Calculated properties

## polar orthorhombic (Pca21) HfO2 with Y on 6.25% of the cation sites and compensating vacancies on 1.56% of the O sites, (001) film at 0% biaxial strain, one quasi-random Hf30Y2O63 cell, uniform polarization reversal with the polar and spacer layers swapping roles
r2SCAN+rVV10 results
remark: this method missed its lab check; real films switch at far lower fields
intrinsic coercive field from the maximum slope of the switching path, forward: 14.4 MV/cm
theoretical intrinsic coercivity from the steepest slope of the polarization-reversal path, backward: 10.6 MV/cm

## hydroxylated ($\bar{1}$11) surface of monoclinic HfO$_2$ with 2.3 terminal OH/nm² and 2.3 bridging OH/nm², band of the umbrella of CH3 bonded to In (2 modes per cell) at the reacting site after the step O-H* + InMe3 → O-InMe2* + CH4, cell area 1.3 nm²
DFT (PBEsol) results
remark: such values missed their lab check in r2SCAN+rVV10; another conformer than in r2SCAN+rVV10; noisy force constants; the product may have lower forms
harmonic vibrational frequency (intensity-weighted average): 1135 cm-1

## hydroxylated α-Al$_2$O$_3$(0001) surface with 15.3 bridging OH groups per nm², C atom (in a molecule with no bond to the surface; bonded to H and 2 C; one of 5 alike) of intact adsorbed PhSH, coverage = 0.73/nm2
PBEsol ΔSCF on r2SCAN+rVV10 geometries results
remark: its lab check passed, but had no case like this
binding energy E$_b$ of the carbon 1s level with respect to the vacuum level of the surface without adsorbates (calibrated to one measured line): 289.43 eV

## gaseous ScEt2(OH), name: diethyl(hydroxo)scandium
ωB97X-D3(BJ) results
q$_{Hirshfeld}$(Sc): 0.60 e
Hirshfeld charge q(Et) of each ethyl ligand: -0.16 e
Hirshfeld charge of the hydroxo ligand: -0.28 e

## rhombohedral LaAlO$_3$, Sr–vacancy defect pair (SrLa–VO), net charge +1 e
r2SCAN meta-GGA results
q$_{Bader}$(O) averaged over 2 atoms 2.3 Å from the defect center: -1.58 e
q$_{Bader}$(O) averaged over 2 atoms 2.4 Å from the defect center: -1.58 e
q$_{Bader}$(Al) averaged over 2 atoms 2.6 Å from the defect center: 2.48 e
Bader effective charge of an individual O atom at a distance of 2.9 Å from the defect center: -1.56 e
q$_{Bader}$(O) averaged over 4 atoms 3.4 Å from the defect center: -1.56 e
q$_{Bader}$(O) averaged over 4 atoms 3.5 Å from the defect center: -1.56 e

## interstitial O atom in the vicinity of the a-HfO$_2$/a-In$_2$O$_3$ interface, z = 2.3 Å into a-In$_2$O$_3$ (z = 0 at interface 2), bonding neighbors: q = +2, 1 In + 1 O, and q = -2, 3 In
HISS results
remark: one site in one model; not converged with the cell's size; the same calculation in HSE06 missed its lab check
defect effective U parameter centered on charge state +1: 0.34 eV

## C diffusion along the coincidence interface of Mo(110) with bcc Ta(110), heterointerface cell of 9:8 surface cells at 19.5°, Ta lattice strained to fit by 1.1% and 1.1%
r2SCAN meta-GGA results
remark: this method missed its lab check; an idealized interface; metastable, as the host can rebuild around the defect; the defect probably lies lower away from the interface; an atom of the conductor has entered the other material
energy barrier for interstitial carbon migration parallel to [$\bar{1}$11]: 1.39 eV
energy barrier for interstitial carbon migration parallel to [1$\bar{1}$2]: 1.39 eV

## hafnon (HfSiO$_4$), Mn substituting for Hf (MnHf), charge -1, spin 2, about C2v symmetry, nucleus: Mn with 6 O at 1.97 to 2.22 Å, part of the defect and with the most spin
HSE06 hybrid DFT results
remark: transition-metal guests' couplings missed their lab check; the orbital term is left out, and may be large
principal value of A(⁵⁵Mn) with the smallest absolute value: -102 MHz
⁵⁵Mn principal HFCC A$_{ii}$ (intermediate in magnitude): -146 MHz
A(⁵⁵Mn) principal value of largest magnitude: -218 MHz
core-polarisation part of the ⁵⁵Mn Fermi contact term: -250 MHz

## Ti on W's site in amorphous Ta40W35Si25, mean over sites
RPBE on r2SCAN geometries results
remark: not checked against measurements; a learned potential made the glass; only 2 sites gave a value
substitution energy relative to bulk Ti and bulk W: -0.66 eV

## C (Fd$\bar{3}$m, cubic), Mg–Si defect pair (MgC–SiC), charge -1, spin 1/2, about Cs symmetry, nucleus: C with 4 C at 1.52 to 1.55 Å, 4.33 Å from the atom with the most spin
PBEsol on HSE06 geometries results
A$_{iso}$(¹³C): 19.9 MHz
b(¹³C) (where A∥ = a + 2b): 1.06 MHz
Voronoi spin population of the atom: 0.012 electrons

## amorphous SiO_x (x = 1.5) in a supercell of composition Si$_{44}$O$_{66}$, one Ar atom, at one cell's bottleneck, in a ring of 7 Si and 5 O atoms, centred 1.96 Å from the nearest atom of the undisturbed glass, closest contact Ar to O 2.54 Å
r2SCAN+rVV10 results
remark: the glass is a bond-switching model
hopping distance for the barrier crossing: 5.1 Å
greatest start-to-end displacement of an atom of the glass matrix in the activated hop: 0.2 Å
single-hop migration barrier from the shallower site (coarser settings): 1.67 eV
E$_{TS}$ − E(deeper site) for that single hop at coarser settings: 1.67 eV

## ZrO$_2$ in the polar orthorhombic (Pca2₁) phase with anion-site N (3.12%) and compensating vacancies on 1.56% of the O sites, (001) film, biaxial strain of 0%, Zr$_{32}$O$_{61}$N$_2$ cell, uniform switching in which the structure passes through the tetragonal phase
r2SCAN meta-GGA results
remark: the same calculation in r2SCAN+rVV10 missed its lab check; real films switch at far lower fields
intrinsic coercive field from the maximum slope of the switching path, forward: 9.0 MV/cm
theoretical intrinsic coercivity from the steepest slope of the polarization-reversal path, backward: 6.6 MV/cm

## Br-for-H exchanged 4H-SiC(0001) (6.1 per nm²) starting from one H on every top Si, removal of one surface atom as SiBr4(g), 0.98 nm² surface cell
rev-vdW-DF2//r2SCAN+rVV10 results
remark: not checked against measurements; an upper bound; on the hexagonally stacked one of this polytype's two terraces
lowest removal energy found among the sites, with any ligands supplied by the surface: 8.48 eV

## SnO$_2$ (P42/mnm) heavily doped with V to 1.1×10²¹ cm⁻³ (4.17% substitution of Sn), regularly spaced neutral dopants, constrained to the pristine r2SCAN cell, no SO coupling
TASK on r2SCAN geometries results
remark: not checked against measurements
lowest min.-spin V d-level centroid in the CB, E − E$_{VBM}$: 3.54 eV
bottom of the lowest-lying minority-spin vanadium d band in the conduction band above the valence-band edge: 3.38 eV
top of the lowest minority-spin V d level in the conduction band above the valence band edge: 3.67 eV
occupation of the lowest minority-spin V d level in the conduction band: 0.0 %
percentage of the lowest minority-spin V d level in the conduction band residing on V: 84 %

## anatase cell of 16 TiO$_2$ units with 1 B and 1 Ta occupying Ti positions, most stable configuration found, fully relaxed cell, P1 symmetry
DFT (PBEsol) results
remark: not checked against measurements
calculated energy band gap: 2.2 eV

## diamond-cubic Ge (Fd-3m), interstitial Co, at the measured lattice, charge +1, spin 1, about Td symmetry, nucleus: Ge with 4 Ge at 2.44 to 2.45 Å, 4.98 Å from the atom with the most spin, mean of 4 alike
DD-PBE0 on HSE06 geometries results
remark: the isotropic part lacks core polarization
isotropic ⁷³Ge hyperfine constant: 1.36 MHz
⁷³Ge axial hyperfine parameter b (defined by A∥ = a + 2b): 0.00 MHz

## Co_6 on clean hexagonal La$_2$O$_3$(0001), without surface reaction
rev-vdW-DF2 results
remark: the same calculation in r2SCAN+rVV10 missed its lab check
energy of the non-flat (heaped or upright) geometry referenced to the flat-lying geometry: -0.72 eV

## Mg_4 on Ru(0001)-(2×2)-O (0.25 ML, hcp sites), without surface reaction
DFT (PBEsol) results
remark: the same calculation in r2SCAN+rVV10 missed its lab check; a larger cell may hold a lower, longer shape; rests on an intact structure that is metastable against reacting with the surface
energy of the non-flat (heaped or upright) geometry referenced to the flat-lying geometry: 1.86 eV

## amorphous indium zinc oxide with an atomic In:Zn ratio of 1:2, Zn atom (bonded to 4 O; 3.05 Å from the defect) at interstitial H (charge +1; as a hydroxyl; nearest metals Zn at 2.3 Å, Zn at 2.4 Å, Zn at 2.6 Å, Zn at 2.6 Å and Zn at 2.6 Å)
r2SCAN meta-GGA results
remark: not checked against measurements; a learned potential made the glass; without the cell's charged background, about 0.2 eV higher per unit of positive charge; with the core hole its sign may differ
initial-state Zn 1s binding energy relative to the average for zinc in the defect-free film: 0.10 eV
Zn 1s binding energy shift in the initial-state approximation, relative to the same atom without the defect: 0.14 eV

## anatase TiO2 (I41/amd), N on O's site next to Y on Ti's site, charge -1, spin 1/2, about C2v symmetry, nucleus: O with 3 Ti at 1.92 to 1.98 Å, 2.93 Å from the atom with the most spin, mean of 2 alike
r2SCAN on HSE06 geometries results
remark: this charge is never the stable one; in a test radical the isotropic part was over 25% off the all-electron value
¹⁷O hyperfine coupling (A$_{xx}$ + A$_{yy}$ + A$_{zz}$)/3: 0.56 MHz
anisotropic ¹⁷O hyperfine coupling constant b (A∥ = a + 2b): -0.34 MHz

## the reaction SiH2Cl2* → SiHCl2* + H* on Co/Si-terminated CoSi(100) precovered with 2.6 acac per nm², 1.56 nm² cell, acac: acetylacetonate
RPBE//rev-vdW-DF2 results
remark: not checked against measurements; it may split as it lands
reaction energy E$_{rxn}$, non-interacting separate adsorbates: -0.33 eV

## diamond cubic Si (Fd-3m), Ga on Si's site next to interstitial Mn, charge +1, spin 5/2, about C3v symmetry, nucleus: Si with 4 Si at 2.34 to 2.36 Å, 4.86 Å from the atom with the most spin, mean of 3 alike
r2SCAN on HSE06 geometries results
remark: the isotropic part lacks core polarization
Fermi-contact hyperfine coupling a for silicon-29: -4.85 MHz
²⁹Si dipolar hyperfine coupling T (A∥ = a$_{iso}$ + 2T): -0.94 MHz

## the reaction SiF2CH3* → SiFCH3* + F* on Si/Ti-terminated C54-TiSi2(131) (axes a < b < c)
harmonic transition-state theory on rev-vdW-DF2 results
remark: this method missed its lab check on barriers; a reactant or product has no intact minimum; further bonds break past the saddle
200 °C forward rate constant, log10(k/s⁻¹): 12.5
300 °C forward rate constant, log10(k/s⁻¹): 12.5
400 °C forward rate constant, log10(k/s⁻¹): 12.5

## amorphous Ga-Zn oxide (Ga:Zn = 1:1), O atom (of a hydroxyl; neighbours Ga at 1.87 Å (which has 4 O), Zn at 2.00 Å (4 O); H at 0.966 Å; 0.97 Å from the defect) at interstitial H (charge +1; as a hydroxyl; nearest metals Ga at 2.4 Å, Zn at 2.6 Å, Ga at 3.2 Å, Zn at 3.4 Å and Zn at 3.6 Å), 1 eV broadening, energy scale calibrated to ZnO's measured peak
r2SCAN with half a core hole results
remark: not checked against measurements; a learned potential made the glass; includes a lasting rearrangement of the glass
O K-edge XAS peak cross-section (1st of 3 peaks): 1.17 Mb
O K-edge absorption cross section at the 2nd of 3 peaks: 1.25 Mb
O K-edge XAS peak height (absolute cross section, 3rd of 3 peaks): 0.44 Mb